DFT results

VSn2S6 [R-3]
functional: r2SCAN+rVV10
density of states within about 0.2 eV of the Fermi energy: 0.360 states/eV per atom

TiVRuC [P-3m1]
functional: optB88-vdW
density of states within about 0.2 eV of the Fermi energy: 0.709 states/eV per atom